When a surface In atom (bonded to 5 O, and to N of the adsorbate; 1.0 Å below the adsorbate-free surface's top heavy atom) beside the adsorbed product of the step O-H* + Hf(NEtMe)4 → O-Hf(NEtMe)3* + HNEtMe on OH-terminated bixbyite In$_{2}$O$_{3}$(111) with a bridging OH density of 3.4 nm⁻² (adsorbate coverage of 0.56 per nm²) is calculated with r2SCAN ΔSCF on r2SCAN+rVV10 geometries (remark: its lab check passed, but had no case like this; its calibration, in a metal, may not carry over; the product may have lower forms), the binding energy E$_{b}$ of the indium 3d5/2 level with respect to the vacuum level of the surface without adsorbates (calibrated to one measured line) is 448.25 eV.

We ran HSE06 ΔSCF on r2SCAN+rVV10 geometries on a surface In atom (bonded to 4 O, and to I of the adsorbate; 0.7 Å below the adsorbate-free surface's top heavy atom) beside reacted SiH2I2 (split into SiH2 (on O), I (on Zn) and I (on In)) on amorphous InGaZnO$_{4}$ with a surface OH density of 6.9 nm⁻² (adsorbate coverage of 0.86 per nm²) (remark: its lab check passed, but had no case like this; one small patch, and a learned potential made the glass; the surface is metastable, as it has a lower form; its calibration, in a metal, may not carry over; other products may be lower) and found that its binding energy E$_{b}$ of the indium 3d5/2 level with respect to the vacuum level of the surface without adsorbates (calibrated to one measured line) is 449.81 eV.